Computed values

compound	space group	case	functional	remark	result
ScInSe₂	R-3m	neutral vacant Sc site, supercell of 28 atoms	r²SCAN	-	mean radial displacement of the defect's first coordination shell (positive outward) 0.093 Å; maximum change in position of a host atom 0.378 Å
AuCrTe₂	R-3m	(11-20) facet, 3.9 Å slab	AM05	doubtful: it includes the strain energy of another functional's geometry	surface energy γ 0.39 J m⁻²